Computed values

TlIrIO6 in P312 | r²SCAN | largest spin moment within a sphere 0.43 μB
cubic Pt3In7 intermetallic in Im-3m | r²SCAN | shear modulus 48.3 GPa | Young's modulus 125 GPa | Poisson ratio 0.30 | density 10.7 g/cm³ | hydrostatic bulk modulus 103 GPa | universal anisotropy index 0.09
Cs3Ag3As2 in R-3m | r²SCAN+rVV10 | volume 32.1 Å³/atom
monoclinic Sn2AgGeTe4 in P2/m | r²SCAN+rVV10 | colour CIELAB (L*) 82 | colour CIELAB (a*) 2 | colour CIELAB (b*) -3 | colour CIELAB (C*) 3
tetragonal Zr3Ni2 intermetallic in P4/mbm | r²SCAN | electrons per atom (filled shells, Zr 4d) 3.1 | band centre from the Fermi level (filled shells, Zr 4d) -1.94 eV | electrons per atom (filled shells, Ni 3d) 8.8 | band centre from the Fermi level (filled shells, Ni 3d) -2.32 eV
monoclinic MnLi4OF5 in C2/m | r²SCAN+U | electron density of states mass 5.3 m_e | effective density of conduction states at 300 K 3e+20 per cm³ | distance to the next conduction band of its spin 2.17 eV | hole mass 5.6 m_e | hole density of states mass 5.5 m_e | effective density of valence states at 300 K 3.2e+20 per cm³
orthorhombic SrIrPt intermetallic in Imma | r²SCAN | nearest neighbours (Ir–Ir) 2.68 Å | nearest neighbours (Ir–Pt) 2.75 Å | nearest neighbours (Sr–Pt) 3.17 Å
hexagonal chromium gallium carbide (Cr3GaC2) in P63/mmc | r²SCAN | log moment slope with log volume 1.36 | hydrostatic bulk modulus 155 GPa
tetragonal TiZn2Ga intermetallic in P4/mmm | r²SCAN | mean interband ε2 from 800 to 2500 nm 19
monoclinic cobalt tantalum oxide (CoTaO4) in P2/c | r²SCAN+U | bulk modulus 236 GPa
rhombohedral Ca2Ag6Al3 intermetallic in R-3c | r²SCAN | unscreened plasma energy of free electrons 3.46 eV | least unscreened plasma energy over polarisations 3.40 eV | lowest plasmon 9.32 eV | plasmonic quality −ε1/ε2 at 633 nm 0.74 | sunlight absorbed by an opaque piece 32 % | daylight through a 10 nm film 30 %
tetragonal Sc4RhPt3 intermetallic in P4/mmm | r²SCAN | states at the Fermi level per eV per atom of its element (Sc 3d) 0.43 | states at the Fermi level per eV per atom of its element (Rh 4d) 0.47 | states at the Fermi level per eV per atom of its element (Pt 5d) 0.26
Rh5Cu2SiB2 in P4/mbm | r²SCAN | interband ε2 (0.5 eV) 87 | interband ε2 (0.75 eV) 55 | interband ε2 (1 eV) 29 | interband ε2 (1.25 eV) 21 | interband ε2 (1.5 eV) 18 | interband ε2 (2 eV) 17
orthorhombic cesium cerium sulfide (Cs2Ce2S5) in Cmce | r²SCAN+rVV10 | volume 27.8 Å³/atom
tetragonal strontium magnesium gold silicide (SrMgAu2Si) in I-4m2 | r²SCAN (remark: metallic, and in good metals electrons carry most of the heat) | bulk over shear modulus 3.15 | longitudinal sound speed 3.60 km/s | transverse sound speed 1.70 km/s | mean sound speed 1.92 km/s | Debye temperature 205 K | minimum lattice thermal conductivity 0.50 W/(m K)
orthorhombic Sr3ZnAl intermetallic in Cmcm | r²SCAN+rVV10 | interband ε2 (3 eV) 4.4 | interband ε2 (5 eV) 3.6